Computed values

Within B3LYP, CsKPdBr4 (space group Pmmm, no. 47) is found to have a computed gap between filled and empty levels of 3.070 eV.

Within LDA, a neutral missing Te atom (VTe) in 2H-MoTe2 (space group P63/mmc, no. 194) (24-atom cell) is found to have a computed gap between filled and empty levels of 0.088 eV.

Within HSE06, a P atom occupying a Se lattice site (PSe) in B2CSe (space group R3m, no. 160) (1 in 7) is found to have a computed gap between filled and empty levels of 0.000 eV.

Within PBEsol, an As atom occupying a Sb lattice site (AsSb) (site 1 of 5) in ordered Ga0.8Al0.2Sb (space group Cm, no. 8) (1 in 15) is found to have a computed gap between filled and empty levels of 0.114 eV.

Within r2SCAN+rVV10, a Cl atom occupying a Se lattice site (ClSe) in SiSe2 (space group Ibam, no. 72) (25% Cl) is found to have a computed gap between filled and empty levels of 0.962 eV.

Neutral P on the Al site (PAl) (site 3 of 4) in In2Al4NP5 (space group P1, no. 1) (24-atom cell) was studied in PBEsol, where its computed gap between filled and empty levels equals 0.000 eV.

Neutral W on the S site (WS) in tungstenite (WS2) (space group P63/mmc, no. 194) (24-atom cell) was studied in vdW-DF-cx, where its computed gap between filled and empty levels equals 0.000 eV.

Within revTPSS, a B atom occupying a Si lattice site (BSi) (site 10 of 10) in ordered Sn0.375Si0.625 (space group Pm, no. 6) (10% B) is found to have a computed gap between filled and empty levels of 0.000 eV.

Within PBE+D3(BJ), rhombohedral Sb2Te3 (space group R-3m) is found to have a computed gap between filled and empty levels of 0.051 eV.

Within revPBE+D3(BJ), a Si atom occupying an As lattice site (SiAs) (site 3 of 5) in ordered In0.8Al0.2As (space group R3m, no. 160) (20% Si) is found to have a computed gap between filled and empty levels of 0.000 eV.

An Al atom occupying a Si lattice site (AlSi) in HfSiO4 (space group F-43m, no. 216) (1 in 4) was studied in PBE0, where its computed gap between filled and empty levels equals 0.000 eV, its net spin moment of the cell equals 1 μB and its largest spin moment on one atom equals 0.159 μB.

Within vdW-DF-cx, a vanadium atom occupying a Hf lattice site in ordered Hf0.5Ti0.5S2 (space group Cmmm, no. 65) (1 in 4) (remark: doubtful: the moment doesn't fit the electron count, so bands are partly filled on this k-mesh) is found to have a computed gap between filled and empty levels of 0.000 eV.

Within PBEsol, a Bi atom occupying a Ge lattice site (BiGe) in ordered Si0.5Ge0.5 (space group Imm2, no. 44) (1 in 16) is found to have a computed gap between filled and empty levels of 0.000 eV.

A B atom occupying a C lattice site (BC) (site 2 of 5) in SnC (space group R3m, no. 160) (20% B) was studied in HSE06 (remark: doubtful: the moment doesn't fit the electron count, so bands are partly filled on this k-mesh), where its computed gap between filled and empty levels equals 0.000 eV, its net spin moment of the cell equals 0.556 μB and its largest spin moment on one atom equals 0.253 μB.

A neutral missing Ge atom (VGe) in alpha-quartz GeO2 (space group P3221, no. 154) (27-atom cell) was studied in HSE06@PBE, where its computed gap between filled and empty levels equals 2.277 eV, its net spin moment of the cell equals 4 μB and its largest spin moment on one atom equals 0.626 μB.

A Br atom occupying a S lattice site (BrS) (next to 4 Hg) in Hg2ZnS2Se (space group P3m1, no. 156) (25% Br) was studied in r²SCAN, where its computed gap between filled and empty levels equals 0.000 eV.

The neutral Ge self-interstitial (Ge_i) in Sc2Ge2Te5 (space group P-3m1, no. 164) (36-atom cell) was studied in HSE06, where its computed gap between filled and empty levels equals 0.000 eV.

Within LDA (VWN), In4PN3 (space group P-43m, no. 215) is found to have a computed gap between filled and empty levels of 0.000 eV.

A Br atom occupying a Te lattice site (BrTe) in PdTe2 (space group Pa-3, no. 205) (12.5% Br) was studied in vdW-DF-cx, where its computed gap between filled and empty levels equals 0.000 eV.

cubic antiperovskite Ba3NAs was studied in AM05, where its computed gap between filled and empty levels equals 0.000 eV.

A neutral missing Te atom (VTe) (next to 3 Mn and 1 Zn) in MnZnTe2 (space group R3m, no. 160) (28-atom cell) was studied in LDA (remark: not the ground state), where its computed gap between filled and empty levels equals 0.158 eV.

ordered HgSe0.4Te0.6 (space group Imm2, no. 44) was studied in PBE, where its computed gap between filled and empty levels equals 0.000 eV.

Within HSE03, a neutral missing Cs atom (VCs) in Cs2PdI6 (space group Fm-3m, no. 225) (36-atom cell) (remark: doubtful: the step to a band edge, which was taken from another method's bands, may not hold here) is found to have a computed gap between filled and empty levels of 0.000 eV.

Within HSE06@PBE, a neutral missing Br atom (VBr) in ordered K0.5Na0.5BrF4 (space group I422, no. 97) (24-atom cell) is found to have a computed gap between filled and empty levels of 2.546 eV, a net spin moment of the cell of 1 μB and a largest spin moment on one atom of 0.364 μB.

Within HSE06, a neutral missing Mo atom (VMo) in ordered W0.5Mo0.5S2 (space group P-6m2, no. 187) (24-atom cell) (remark: doubtful: the moment doesn't fit the electron count, so bands are partly filled on this k-mesh) is found to have a computed gap between filled and empty levels of 0.000 eV, a net spin moment of the cell of 1.5 μB and a largest spin moment on one atom of 0.188 μB.

Within PBE, a Sb atom occupying a S lattice site (SbS) in PdSeS (space group Pca21, no. 29) (1 in 8) is found to have a computed gap between filled and empty levels of 0.000 eV.

A Ge atom occupying an As lattice site (GeAs) (site 2 of 2) in ordered TaAs0.75P0.25 (space group C2, no. 5) (1 in 12) was studied in r²SCAN (remark: doubtful), where its computed gap between filled and empty levels equals 0.000 eV.

ordered W0.5Mo0.5STe (space group P-6m2, no. 187) was studied in HSE06, where its computed gap between filled and empty levels equals 0.092 eV.

Within revPBE, a Te atom occupying an I lattice site (TeI) (next to 3 Ni) in a sheet of FeNiI4 (4.17% Te) is found to have a computed gap between filled and empty levels of 0.000 eV.

Within PBEsol, Ga substituting for Sn in SnSi3 (space group Fmm2) (12.5% Ga) is found to have a computed gap between filled and empty levels of 0.000 eV.

A Hg atom occupying a Ga lattice site (HgGa) in ordered In0.75Ga0.25P0.25Sb0.75 (space group Pmm2, no. 25) (1 in 4) was studied in PBEsol, where its computed gap between filled and empty levels equals 0.000 eV.

A Sc atom occupying a Zr lattice site (ScZr) in HfZr2Se6 (space group P-3m1, no. 164) (1 in 8) was studied in PBEsol, where its computed gap between filled and empty levels equals 0.000 eV.